First-principles data

compound	case	method	remark	result
amorphous SiO2 with 4.1×10¹⁴ OH/cm²	reaction OH* + PhPO3H2 → C6H6O3P* + H2O (PhPO3H2 = phenylphosphonic acid), 1.45 nm² supercell, gas pressure 10 Pa	transition-state theory on r2SCAN+rVV10	this method missed its lab check on sticking probabilities; one patch of a glass that a learned potential made; the slab has a lower form	Arrhenius activation energy of the reaction from the adsorbed state at 250 °C 0.75 eV; log10(ν / s⁻¹) of the reaction out of the adsorbed state at 250 °C 12.4; base-10 logarithm of the unimolecular rate constant from the adsorbed state in s⁻¹ at 250 °C 5.2; log kb (base 10, backward reaction, s⁻¹) at 250 °C 7.1; log10 of the reactive sticking coefficient at 250 °C -0.1
gaseous W(CO)(NH3)⁻	quartet, anion of: ammine(carbonyl)tungsten	ωB97M-V//ωB97X-D3(BJ)	the doublet is spin-contaminated, so the true gap may differ much; spin-contaminated	Eel(doublet) − Eel(quartet) 0.38 eV
gaseous CuOCl	-	r2SCAN-D4//ωB97X-D3(BJ)	the singlet is spin-contaminated, so the true gap may be twice this	ES − ET 37.9 kJ/mol
amorphous InGaZnO4	In atom (neighbours O at 2.08, 2.09, 2.13, 2.26 and 2.27 Å; nearest metal Zn at 3.10 Å; 2.35 Å from the defect) at an O vacancy (charge +1; the missing O was bonded to 3 In and 1 Zn; nearest metals In at 2.1 Å, In at 2.3 Å, In at 2.4 Å, Zn at 2.4 Å and Zn at 3.0 Å)	DFT (r2SCAN)	a learned potential made the glass; it may ionize in a larger cell; this form is never the stable one in HSE06	s-orbital spin population in the atom's PAW sphere 0.012 electrons; α minus β p-electron population in the atom's PAW sphere 0.002 electrons; atomic d spin population ρd within the PAW radius 0.001 electrons
a-Ga2O3	O atom (bonded to 3 Ga; 2.97 Å from the defect) at interstitial H (charge +1; as a hydroxyl; nearest metals Ga at 2.3 Å, Ga at 2.4 Å, Ga at 2.4 Å, Ga at 2.8 Å and Ga at 3.0 Å)	DFT (r2SCAN)	not checked against measurements; a learned potential made the glass; without the cell's charged background, about 0.2 eV higher per unit of positive charge; with the core hole its sign may differ	initial-state O 1s core-level shift (CLS) from the mean O binding energy in the defect-free film -0.05 eV; initial-state chemical shift of the O 1s XPS binding energy from the same atom's defect-free value 0.04 eV
hydroxylated monoclinic HfO2(-111), with 2.3 terminal OH and 2.3 bridging OH per nm²	C atom (in C6H17HfN2O; bonded to 3 H and N; one of 2 alike) of the adsorbed product of the step O-Hf(NEtMe)3* + H2O → O-Hf(NEtMe)2(OH)* + HNEtMe (earlier: Hf(NEtMe)4 binds at O-H and loses NEtMe as HNEtMe), coverage 0.76 per nm²	HSE06 ΔSCF on r2SCAN+rVV10 geometries	its lab check passed, but had no case like this; the product may have lower forms	C 1s binding energy (referenced to the vacuum level of the adsorbate-free surface, calibrated to one measured line) 290.79 eV
reaction RuF4* → RuF3* + F* on Al-terminated RuAl(100) precovered with 11.2 F per nm²	periodic surface cell of 1.07 square nanometres	harmonic transition-state theory on r2SCAN+rVV10//rev-vdW-DF2	the same calculation in rev-vdW-DF2 missed its lab check on clean surfaces' barriers; the surface itself rearranges; the layer rearranges into a higher form than its reference, and a lower one may exist; may include the slab's own magnetism	base-10 logarithm of the forward reaction rate constant in s⁻¹ at 200 °C 4.7; base-10 logarithm of the forward reaction rate constant in s⁻¹ at 300 °C 6.4; base-10 logarithm of the forward reaction rate constant in s⁻¹ at 400 °C 7.6; log10(k_rev/s⁻¹) at 300 °C, per site at unit coverages 13.1
antiparallel bilayer of ZrSe2 with its upper layer shifted 1/6 of the cell's long diagonal from AbC CbA stacking	at +2% biaxial strain, sites lettered from the bottom, anions in capitals, AbC AcB is at 1/3	r2SCAN+rVV10	not checked against measurements	total energy relative to the AbC AcB stacking 42.30 meV per unit cell; perpendicular distance between facing atomic planes of neighbouring layers 3.464 angstrom; electrostatic potential difference (vacuum above minus vacuum below) 11.9 mV